Computed values

PBEsol predicts that AuLiH2 (11-20) in R-3m, no. 166 (4.7 Å thick film) has a calculated band gap of 1.42 eV.
HSE12s gives vanadium(IV) selenide in Cmcm, no. 63 a net spin moment of 0.33 μB/atom.
r²SCAN+rVV10 gives the Pb_Bi defect in BiCu2O4 in C2/c, no. 15 (1 out of 4) a density of electronic states g(E) within roughly 0.4 eV on either side of the Fermi level of 0.320 states/eV per atom, an electron spin polarization in an energy window around E_F of -2.09 %, a net spin magnetic moment per cell of 0.950 μB and a largest on-site spin moment of 0.530 μB.
vdW-DF gives Sn6MgBa2 (11-20) in P-3m1, no. 164 (13.9 Å thick film) (remark: doubtful: it includes the strain energy of another functional's geometry) a surface energy of 0.51 J/m2.
N12 gives V3Ti4C3N4 in R3m, no. 160 a density of electronic states g(E) within roughly 0.4 eV on either side of the Fermi level of 0.539 states/eV per atom.
r2SCAN predicts that a neutral In-on-Au antisite (10-fold site) in Au4In2Sb in P21/m (28-atom cell, from the pure elements) has a defect formation enthalpy ΔH_f of 0.02 eV.
HSE12 gives Mo2FeKO8 in P-3m1, no. 164 a largest on-site spin moment of 4.271 μB.
HSE06 gives the Va_In× defect (12-fold site) in In5RuLa in P4/mmm, no. 123 (28 atoms per supercell, pure elements as reference) (remark: doubtful: it includes the strain energy of another functional's geometry) a defect formation enthalpy ΔH_f of 1.86 eV.
r2SCAN gives a K atom occupying a Rb lattice site in RbCuO$_2$ in C2/c (on 1 of 8 sublattice sites) a ΔE_sub of -0.03 eV.
PBEsol gives TiMo2RuN4 in P-3m1 (remark: without LO-TO splitting) a top zone-centre optical mode of 573 1/cm.
PBEsol predicts that V substituting for Ti (site 2 of 2) in Bi2Ti4O11 in C2/m (1 in 8) has an a of 14.62 Å, a unit-cell parameter b of 3.776 Å, a unit cell dimension c of 10.08 Å, a mean distance between the dopant and its 6 nearest neighbours of 1.944 Å and a volumetric strain based on volume per atom of -0.913 %.
r2SCAN predicts that Na3Ag2AuC6 in C2/m has a hole effective mass m_h* harmonically averaged over directions of 0.892 mₑ, a Voigt–Reuss–Hill shear modulus of 21.51 GPa, an isotropic Young's modulus in the Voigt–Reuss–Hill (VRH) scheme of 55.58 GPa, an alloy formation enthalpy from the P4/mmm parent compounds NaAgC2 and NaAuC2 of -2.394 meV/atom, a VRH Poisson's ratio of 0.292 and a longitudinal sound speed in the polycrystalline material of 4.174 km s⁻¹.